Simulation summary

hydrogen-passivated Si0.5Ge0.5(100)-2×1 surface with a single H bonded to every dimer atom, etch step (*Ge)2(*SiH)Ge• + CH3Cl(g) → (*Ge)2(*SiH)GeCl + CH3(g) (the dangling bond taking Cl from CH3Cl), 1.22 nm² cell | r²SCAN+rVV10 (remark: one random arrangement of the alloy) | Ge-Cl distance at the transition state (a bond that the reaction forms) 2.43 Å | chlorine–carbon separation in the transition state for the bond that breaks 2.14 Å | lower-bound value of the transition structure's imaginary frequency 348 cm-1
hydroxyl-covered monoclinic HfO2(-111) with OH densities of 2.3 nm⁻² (terminal) and 2.3 nm⁻² (bridging), O atom (bonded to H and Si, and to Hf of the surface; donating an H bond to O) of intact adsorbed SiMe3(OH), coverage 0.76 per nm² | r²SCAN+rVV10 | O–H bond length 1.02 Å | O–Si bond length 1.68 Å | bond length between adsorbate O and surface Hf 2.26 Å | H···O distance as donor D in D–H···O 1.54 Å | height h above the top non-H atom of the adsorbate-free slab 0.4 Å